Computed values

| Crystal | Functional | Remark | Result |
|---|---|---|---|
| AlAsSb (6.25% Sb)/GaAsSb (12.5% Sb) on a (001) GaAs substrate | HSE06 + SOC | - | electron barrier from the first layer into the second -0.0873 eV; hole barrier from the first layer into the second -0.634 eV; computed first layer's gap 1.78 eV; computed second layer's gap 1.06 eV |
| Pna21 MgSiN2(010) on P63/mmc WS2(0001) | r2SCAN+rVV10 with HSE06 band edges | - | valence offset (film less substrate) -0.906 eV; conduction offset (film less substrate) 3.18 eV |
| cubic Na(110)/tetragonal Ta5Si3(101) | r2SCAN+rVV10 | - | work of separation 1.34 J/m²; shortest distance across 2.86 Å; contact potential -1.29 eV |
| CuPd(110)/Sr-terminated SrHfO3(101) (orthorhombic perovskite structure) stack | r2SCAN+rVV10 | this method failed a lab check: a work of adhesion's change between two substrates | work of separation 1.13 J/m²; work of adhesion (at most twice the metal's surface energy) 1.13 J/m²; contact angle 115 degrees |
| interface between InZr and amorphous Al2O3 | r2SCAN | a learned potential made the glass | work function of the parted electrode 3.87 eV; unrelaxed work of separation 1.10 J/m² |
| tetragonal BaTiO3(100)/rhombohedral AgScO2(01-12) | r2SCAN+rVV10 | - | work of separation 1.27 J/m²; shortest distance across 1.93 Å; interface dipole 0.0789 eV |
| tetragonal HgCdTe2(001) [zincblende (100)] deposited on orthorhombic YF3(010) | r2SCAN+rVV10 with HSE06 band edges | - | valence offset (film less substrate) 5.73 eV; conduction offset (film less substrate) -4.15 eV |
| rhombohedral RbPrSe2(10-14)/cubic Si(110) | r2SCAN+rVV10 | - | work of separation 0.719 J/m²; shortest distance across 2.36 Å; interface dipole -1.53 eV |